rev-vdW-DF2//r²SCAN+rVV10 run on AlN(0001), with three F for every four top Al atoms, etch step *AlF2 + *N + HF(g) + H2O(g) → *AlF2-F + *N-H + H2O(g) (HF splitting its H-F bond over AlF2 and N, with H2O as the proton's relay), 1.00 nm² cell (remark: not checked against measurements; a barrierless path may exist; a higher saddle may lie on the way; a lower path may exist; other bonds change too; the polar slab has an unscreened field; the product isn't quite the equation's; the saddle covers only a later part of the step; the saddle covers only part of the step) finished: reverse barrier (from the adsorbed products) = 1.03 eV
HSE06-D3(BJ)//r²SCAN+rVV10 run on (2×1)-reconstructed Si(100) surface with each dimer atom capped by a single F, etch step (*Si)SnF3 → *SiF + SnF2(g) (SnF2 leaving; once the site has reacted with 2 F2; Sn in place of the reacting Si atom), 1.18 nm² cell (remark: r2SCAN+rVV10 missed its lab check on barriers; may include the relief of strain in an etched pit) finished: reverse barrier (from an intermediate) = 1.76 eV